DFT results

Calculations on a neutral Ni-on-Mg antisite (Ni(Mg)) (next to 3 Hf, 1 Mg and 12 Ni) in Mg₃HfNi₈ (space group Cm, No. 8) (vs. pure elements, 36 atoms/cell) with PBEsol yield a formation energy of 0.60 eV.
Calculations on Rb₂TeCl₆ (space group I4/m, No. 87) with HSE06 yield a lattice constant a of 7.364 Å, a lattice constant c of 10.63 Å, a density of 2.945 g/cm³, a mean distance to the nearest neighbour of 2.747 Å and a shortest distance between two atoms of 2.535 Å. When Rb2TeCl6 (K2PtCl6 type, Fm-3m) is measured, the density is 3.144 g/cm³ (298 K, under toluene, pycnometry).
With r2SCAN+rVV10, we obtain for B incorporated on the Si sublattice (B(Si)) (next to 1 Ge, 2 Si and 1 Sn) in ordered Si₀.₅Ge₀.₃₇₅Sn₀.₁₂₅ (space group Cmm2, No. 35) (substitution level 1/16) (remark: doubtful: it includes the strain energy of another functional's geometry) a substitution energy of 0.67 eV.
Calculations on a neutral vacancy on the Cr sublattice (V(Cr)) (4-fold site) in RbCrCl₃ (space group P1̄, No. 2) (30-atom supercell) with PBEsol (remark: not the ground state; doubtful: it relaxed to a cell whose proportions differ from the given one's by over 8%) yield a net spin moment of the cell of 18 μB and a largest spin moment on one atom of 3.446 μB.
With N12, we obtain for ScInTe₂ (space group R3̄m, No. 166) a density of states within about 0.2 eV of the Fermi level of 0.238 states/eV per atom and a mean Fermi velocity of 3.035 10⁵ m/s.
With PBEsol, we obtain for NbTi₂Si₃C₆ (space group P3m1, No. 156) a density of states within about 0.4 eV of the Fermi level of 0.251 states/eV per atom.
With r2SCAN+SOC, we obtain for a neutral vacancy on the Y sublattice (V(Y)) in YTaAl (space group P4/nmm, No. 129) (24-atom supercell) a density of states within about 0.4 eV of the Fermi level of 0.831 states/eV per atom.
Calculations on the (110) HfIr₅Al₄ surface (space group P4/mmm, No. 123) (thickness t = 4.2 Å) with BEEF-vdW yield a density of states within about 0.2 eV of the Fermi level of 0.650 states/eV per atom.
With PET-OMat-S (machine-learned potential), we obtain for the (100) surface of Hf2WSi2 (space group P4/mbm) (6.6 Å film) a surface energy of 2.47 J/m².
Calculations on the (100) surface of Rb2PtAs2 (space group Cmcm) (13.2 Å film) with r²SCAN yield an electron affinity of 1.78 eV.
Calculations on a neutral vacancy on the Pt sublattice (V(Pt)) (next to 2 Ga, 8 Pt and 2 Y) in YPt₆Ga (space group P4/mmm, No. 123) (32-atom supercell) with OFR2 yield a density of states within about 0.4 eV of the Fermi level of 0.573 states/eV per atom.
With r²SCAN, we obtain for La3RhIn4 (space group Im-3m) a density of states within about 0.4 eV of the Fermi level of 1.032 states/eV per atom.
With SCAN+rVV10, we obtain for Mn₃SiGe (space group R3̄m, No. 166) a magnetic moment of 1.58 μB per atom.
Calculations on the (010) Mg₅VO₆ surface (space group C2/m, No. 12) (thickness t = 4.5 Å) with PBEsol yield a surface energy of 1.98 J/m².
With PBEsol, we obtain for neutral O at an interstitial site (Oᵢ) in ScHf₂Mn₉ (space group C2/m, No. 12) (36-atom supercell) (remark: doubtful: it relaxed to a cell whose proportions differ from the given one's by over 8%) a density of states within about 0.4 eV of the Fermi level of 1.209 states/eV per atom, a spin polarisation near the Fermi level of 3.63 %, a net spin moment of the cell of 3.466 μB and a largest spin moment on one atom of 1.510 μB.
Calculations on MnAuAg (space group I4mm) with SevenNet-l3i5 (machine-learned potential) yield a formation energy of 0.02 eV per atom.
Calculations on Cs₂NbBr₂I₄ (space group C2/m, No. 12) with PET-OMat-S (machine-learned potential) (remark: without LO-TO splitting) yield a highest zone-center phonon of 230 cm⁻¹.
Calculations on a neutral Se-on-Pd antisite in PdBiSe (space group P3m1) (27-atom cell, from the pure elements) with HSE06 (remark: doubtful: it includes the strain energy of another functional's geometry) yield a formation energy of 1.01 eV.
With HSE06, we obtain for the (10-10) surface of Hf2AlB6 (space group P6/mmm) (4.6 Å film) (remark: doubtful: it includes the strain energy of another functional's geometry) a surface energy of 3.53 J/m².
With MACE-MPA-0 (machine-learned potential), we obtain for the (100) LaIr₂B₂C surface (space group I4/mmm, No. 139) (thickness t = 7.7 Å) a surface energy of 1.85 J/m².
Calculations on La₄Cd₂Zn₂SbP₃O₄ (space group Fmm2, No. 42) with HSE06 (remark: doubtful: it includes the strain energy of another functional's geometry) yield an energy of mixing from La2CdZnSb2O2 and La2CdZnP2O2 in the P-4m2 structure of 12.95 meV/atom.
Calculations on ordered Hg₀.₄Zn₀.₆Se₀.₆Te₀.₄ (space group Cm, No. 8) with r²SCAN yield a calculated band gap of 0.39 eV.
Calculations on Mg10Ag12CdPb (space group C2/m) with LDA yield a density of states within about 0.4 eV of the Fermi level of 0.278 states/eV per atom.
Calculations on S incorporated on the Se sublattice (S(Se)) (4-fold site) in Co₄GaSe₈ (space group I4̄m2, No. 119) (substitution level 1/16) with r²SCAN yield a substitution energy of -0.26 eV.
With r²SCAN, we obtain for RhNi₃Al₄ (space group P4/mmm, No. 123) a lattice constant a of 5.779 Å and a lattice constant c of 2.914 Å.
Calculations on the (010) ordered LaP₀.₂As₀.₈ surface (space group Immm, No. 71) (thickness t = 9.1 Å) with HSE06 (remark: doubtful: this k-mesh is coarse for a metal) yield an electron affinity of 3.70 eV.
Calculations on LuAlH₄F₂ (space group I4/mmm, No. 139) with PBEsol+D3(BJ) (remark: doubtful) yield a hole mass (harmonic mean over directions) of 0.642 m_e.
With HSE06, we obtain for a slab model of the (0001) surface of Cu₂Sn₃ (around 8 angstroms thick, outermost copper swapped out for silver) a work function of 3.89 eV.
With SOGGA, we obtain for the (010) surface of Zr3Ti2N5 (space group Immm) (8.9 Å film) a work function of 2.34 eV.
With HSE06, we obtain for ordered Ba₁.₅Sr₀.₅MgSi₂O₇ (space group Cm, No. 8) a mean distance from Ba to its 8 nearest neighbours of 2.793 Å and a mean distance from Sr to its 8 nearest neighbours of 2.690 Å.
With r²SCAN, we obtain for Pb incorporated on the vanadium sublattice (Pb(V)) in scheelite-type ScVO₄ (space group I4₁/a, No. 88) (doped with 10% lead) a lattice constant a of 4.896 Å, a lattice constant c of 10.63 Å, a mean distance from the doped site to its 4 nearest neighbours of 2.035 Å and a change in volume per atom of 1.971 %.
With LDA, we obtain for the (101) Mn₂Al surface (space group I4/mmm, No. 139) (thickness t = 10.5 Å) (remark: doubtful: it includes the strain energy of another functional's geometry) a surface energy of 3.45 J/m².